Calculated properties

We ran r²SCAN + a Boltzmann size-effect model on orthorhombic BePd3 (#63) (monocrystalline with (111) top facet, current flow in the plane of that facet and normal to [1-10], zero surface specularity) (remark: not checked against measurements; its bulk resistivity comes from a calculation that missed its lab check) and found that its ρ(295 K) of a square wire, w = h = 5 nm is 32.6 μΩ cm, its ρ(295 K) of a square wire, w = h = 10 nm is 20.8 μΩ cm and its ρ(295 K) of a square wire, w = h = 20 nm is 14.4 μΩ cm.